Calculated properties

| compound | space group | functional | remark | result | measured |
|---|---|---|---|---|---|
| BaIn4Ir | Pmma | r²SCAN + SOC | The undoped crystal's own electrons and holes change the coefficient by 10 μV/K or more up to 10²⁰ per cm³ at 300 K, up to 10²¹ at 600 K and up to 10²¹ at 900 K, and the second set's often at heavier doping and lower temperature too. Those values hang on the overlap, and on giving electrons and holes the same relaxation time. HSE06 gives these bands no gap | Seebeck coefficient S (undoped, DOS scattering, 300 K) -9 uV/K | - |
| ClCuLaO7Ta2 | P4/mmm | r²SCAN+U | - | Néel temperature 37 K; TMF 71 K; Weiss constant θ -84 K; bandwidth of spin-wave excitations 40 meV; largest spin-wave velocity 21 km/s; minimum spin-wave velocity 11 km/s | Néel temperature = 7 K, Curie-Weiss temperature = -1.2 K |